Calculated properties

CsRbOs2O8 (C2/m, monoclinic)
functional: r2SCAN+rVV10
distance between the nearest osmium and oxygen atoms: 1.74 Å
distance between the nearest rubidium and oxygen atoms: 2.82 Å
distance between the nearest cesium and oxygen atoms: 3.04 Å

Ce5Sn3 (I4/mcm, tetragonal)
functional: r2SCAN
closest Ce–Ce contact distance: 3.11 Å
closest Sn–Sn contact distance: 3.11 Å
distance between the nearest cerium and tin atoms: 3.26 Å

La3Pt3Sb4 (I-43d, cubic)
functional: r2SCAN+rVV10
distance between the nearest platinum and antimony atoms: 2.79 Å
distance between the nearest lanthanum and platinum atoms: 3.06 Å

CdFeTeO6 (P42nm)
functional: r2SCAN+U
distance between the nearest tellurium and oxygen atoms: 1.91 Å
distance between the nearest iron and oxygen atoms: 2.00 Å
distance between the nearest cadmium and oxygen atoms: 2.19 Å

BaMg2Au2Ga2 (R-3m)
functional: r2SCAN
distance between the nearest gold and gallium atoms: 2.61 Å
distance between the nearest magnesium and gold atoms: 2.81 Å
distance between the nearest barium and gallium atoms: 3.54 Å

Ac2AsBr2 (R-3m)
functional: r2SCAN+rVV10
distance between the nearest actinium and arsenic atoms: 3.12 Å
distance between the nearest actinium and bromine atoms: 3.20 Å

Na5RhO4 (C2/m, monoclinic)
functional: r2SCAN
distance between the nearest rhodium and oxygen atoms: 1.98 Å
distance between the nearest sodium and oxygen atoms: 2.23 Å

C5H4AgN5O4 (P21/c, monoclinic)
functional: r2SCAN+rVV10
distance between the nearest oxygen and hydrogen atoms: 1.03 Å
distance between the nearest carbon and hydrogen atoms: 1.08 Å
distance between the nearest oxygen and nitrogen atoms: 1.24 Å
distance between the nearest carbon and oxygen atoms: 1.31 Å
distance between the nearest carbon and nitrogen atoms: 1.32 Å
distance between the nearest silver and nitrogen atoms: 2.17 Å

MgHf (P4/nmm, tetragonal)
functional: r2SCAN
closest Hf–Hf contact distance: 3.04 Å
closest Mg–Mg contact distance: 3.06 Å

Y3Ga4 (Cmcm, orthorhombic)
functional: r2SCAN
closest Ga–Ga contact distance: 2.58 Å
distance between the nearest yttrium and gallium atoms: 3.00 Å

La5Al (Cmmm, orthorhombic)
functional: r2SCAN
distance between the nearest lanthanum and aluminum atoms: 3.47 Å
closest La–La contact distance: 3.48 Å

ScMgPtIn (F-43m, cubic)
functional: r2SCAN
distance between the nearest magnesium and platinum atoms: 2.90 Å
distance between the nearest scandium and indium atoms: 2.90 Å
distance between the nearest scandium and platinum atoms: 2.90 Å